First-principles data

[r2SCAN+rVV10] P31c Si3N4(10-10) on Pnma SrRuO3(100) (remark: this method missed its lab check): out-of-plane high-frequency dielectric constant of the film = 4.07